First-principles data

Pb4S3Se (P21/m, monoclinic); DFT (PBEsol); lowest optical phonon at the zone centre (negative if imaginary) 29.32 cm⁻¹
Ba2Ga3Si (Fmmm), In substituting for Si, 1 in 4; r2SCAN meta-GGA; substitution energy 0.25 eV
NbPt2 (Immm), In substituting for Pt, 1 in 18; HSE06 hybrid DFT (remark: doubtful); substitution energy 0.95 eV
Sn3As2Se6 (P-3, trigonal), Pb at the Sn position (PbSn) (6-fold site), 1 in 9; r2SCAN+SOC (remark: doubtful: it includes the strain energy of another functional's geometry); substitution energy -0.39 eV
Ni8N (Fm-3m, cubic), (111) surface, 16.4 Å film; HSE06 hybrid DFT (remark: doubtful: the cells may be in different spin or electronic states, so their differences needn't come from the stated change); work function 4.67 eV
Rh4CoNi4 (I4/mmm); DFT (PBEsol) (remark: doubtful); energy of formation 0.09 eV per atom
SiO2 (P212121, orthorhombic), Te at the Si position (TeSi) (site 1 of 2), 1 in 8; GAM; calculated widest gap near the Fermi level 3.719 eV; calculated gap between filled and empty levels 3.719 eV [lab value: undoped SiO2 (quartz, P3121): band gap 9.0 eV (approximate)]
Co2ZnGe (P4/mmm, tetragonal), Pd at the Co position (PdCo), 1 in 16; r2SCAN meta-GGA (remark: doubtful: the cells may be in different spin or electronic states, so their differences needn't come from the stated change); density of states within about 0.4 eV of the Fermi level 0.484 states/eV per atom
CsSnF2Br (Cm), neutral F vacancy, 35-atom cell; DFT (PBEsol); mean outward shift of the defect site's first shell of neighbours -0.431 Å; largest shift of a host atom 0.442 Å
PtNiF2 (R-3m, rhombohedral), (11-20) surface, 8.4 Å film; HSE12; net moment 0.62 μB per atom
In3Ga3P4As2 (Pmm2, orthorhombic), neutral In monovacancy (VIn) (next to 2 As and 2 P), 24-atom cell, from the pure elements; DFT-LDA (remark: doubtful: it includes the strain energy of another functional's geometry); defect formation energy 2.68 eV
Mg2HgS3 (Fdd2, orthorhombic), Cd at the Hg position (CdHg), 12.5% Cd; HSE06 hybrid DFT; lattice constant a 8.115 Å; lattice constant b 24.34 Å; lattice constant c 11.50 Å; mean distance from the doped site to its 4 nearest neighbours 2.545 Å; change in volume per atom -0.061 %
Ba2Pd3Ga4Sn (C222); rMS-RPBEl; density of states within about 0.4 eV of the Fermi level 0.535 states/eV per atom
Au2Ag3 (R-3m, rhombohedral), (10-11) surface, 9.9 Å film; r2SCAN meta-GGA; density of states within about 0.2 eV of the Fermi level 0.293 states/eV per atom
Ge3Si (Pmc21); GFN1-xTB (tight binding); calculated gap between filled and empty levels 0.027 eV
Rh5Pt (P4/mmm, tetragonal), (110) surface, 3.8 Å film; MS0 (remark: doubtful: it includes the strain energy of another functional's geometry); surface energy 2.70 J/m²